1. Zn3CoN (P4/mmm), under uniaxial strain of -1% in the [001] direction: DFT-LDA magnetic moment 0.1 μB/atom
2. Mn3Pb (P63/mmc): r2SCAN meta-GGA magnetic moment 3.0 μB/atom